Simulation summary

According to r2SCAN meta-GGA, monoclinic Hf₆NbVN₈ (P2/m) (remark: doubtful) has a ΔE_mix vs. R-3m Hf₃VN₄ and R-3m Hf₃NbN₄ of -22.93 meV per atom.